DFT results

YIn₂AlN₄ (space group #123) / SCAN / calculated bandgap: 0.52 eV